Computed values

Within DFT-PBEsol, Ge2SiTa [R3m, #160] is found to have an E_f of 0.63 eV/atom.
Al8CoCuRh2Ru4 [Cmmm, #65] was studied in SevenNet-l3i5 (machine-learned potential), where its E_f equals -0.77 eV/atom.
CoK2Se2 [Ibam, #72] was studied in DFT-PBE (remark: not the ground state; doubtful: it includes the strain energy of another functional's geometry), where its E_f equals -0.78 eV/atom.
NbSbSe4 [Cmmm, #65] was studied in DFT-r2SCAN (remark: doubtful: it includes the strain energy of another functional's geometry), where its E_f equals -0.39 eV/atom.
HfO5W [I4mm, #107] was studied in revTPSS (remark: doubtful: it includes the strain energy of another functional's geometry), where its E_f equals -2.46 eV/atom.
HfNi4Si4Zr [Cmmm, #65] was studied in DFT-r2SCAN (remark: doubtful: it includes the strain energy of another functional's geometry), where its E_f equals -0.82 eV/atom.
Sn3SiO8 [Pmmm] was studied in DFT-PBEsol (remark: doubtful: it includes the strain energy of another functional's geometry), where its E_f equals -1.90 eV/atom.
Within PBE+U, SnB2CrO6 [P-1] is found to have an E_f of -2.40 eV/atom.
Fe2MgO4 [I41/amd, #141] was studied in DFT-PBEsol, where its E_f equals -1.66 eV/atom. Measurements on Fe2MgO4 (magnesioferrite, cubic, Fd-3m) find a formation enthalpy of -1430 kJ/mol (298 K).
Si8VW3 [Immm, #71] was studied in SCAN (remark: doubtful: it includes the strain energy of another functional's geometry), where its E_f equals -0.29 eV/atom.
Fe2Ni3Pt3 [Pmmm, #47] was studied in DFT-PBE (remark: doubtful: it includes the strain energy of another functional's geometry), where its E_f equals -0.17 eV/atom.
Within SevenNet-l3i5 (machine-learned potential), InAl3O6 [Cm] is found to have an E_f of -2.51 eV/atom.
TaInB4 [Pmmm] was studied in DFT-PBE, where its E_f equals 0.16 eV/atom.
CaLa4ZnSe8 [I-4] was studied in DFT-PBE, where its E_f equals -1.75 eV/atom.
Within DFT-PBEsol, YbPbS2 [R-3m] (remark: doubtful) is found to have an E_f of -1.43 eV/atom.
AgFe6Ni [P-6m2, #187] was studied in DFT-PBEsol, where its E_f equals 0.28 eV/atom.
HfS2 [P21/c] was studied in PET-MAD-S 1.6 (machine-learned potential), where its E_f equals -1.74 eV/atom.
Within DFT-PBE, GaInN3Sc [I4mm, #107] is found to have an E_f of -0.42 eV/atom.
Co6InN2Sc [P4/mmm, #123] was studied in PET-OMat-S (machine-learned potential), where its E_f equals -0.19 eV/atom.
Within MACE-MPA-0 (machine-learned potential), Fe3NZn [Pm-3m, #221] is found to have an E_f of -0.15 eV/atom.
PdSe2 [Pbca, #61] was studied in MACE-MPA-0 (machine-learned potential) (remark: doubtful: it includes the strain energy of another functional's geometry), where its E_f equals -0.28 eV/atom.
rutile GeO2 was studied in r2SCAN+D3(BJ) (remark: doubtful: it includes the strain energy of another functional's geometry), where its E_f equals -1.87 eV/atom. When GeO2 (P42/mnm) is measured, the formation enthalpy is -138.7 kcal/mol (tetragonal, 298 K).
Ge4SSeTe2 [P1, #1] was studied in DFT-r2SCAN (remark: doubtful: it includes the strain energy of another functional's geometry), where its E_f equals -0.09 eV/atom.
AlB2P3 [P3m1, #156] was studied in PBE+D3(BJ), where its E_f equals 0.09 eV/atom.
AuLiSe [P4/mmm, #123] was studied in DFT-PBE, where its E_f equals -0.38 eV/atom.
NaCl-type BaSe was studied in rSCAN, where its E_f equals -2.36 eV/atom. When BaSe (Fm-3m) is measured, the formation enthalpy is -378.7 kJ/mol (single crystal, 298.15 K, re-evaluated early data, solution calorimetry).
BaCd3Se4 [Pm-3m, #221] was studied in DFT-PBEsol (remark: doubtful: it includes the strain energy of another functional's geometry), where its E_f equals -0.65 eV/atom.
Al2La3O9Ti [P4/mmm, #123] was studied in RPBE (remark: doubtful: it includes the strain energy of another functional's geometry), where its E_f equals -3.03 eV/atom.
Within DFT-PBE, Bi2GaTl [P4/mmm, #123] is found to have an E_f of 0.07 eV/atom.
Within DFT-PBE, SSe2Zn3 [P3m1, #156] is found to have an E_f of -0.73 eV/atom.
Ca2N [R-3m] was studied in rev-vdW-DF2 (remark: doubtful: it includes the strain energy of another functional's geometry), where its E_f equals -0.90 eV/atom.
Within PBE+D3(BJ), BiS2 [Pa-3, #205] is found to have an E_f of -0.15 eV/atom.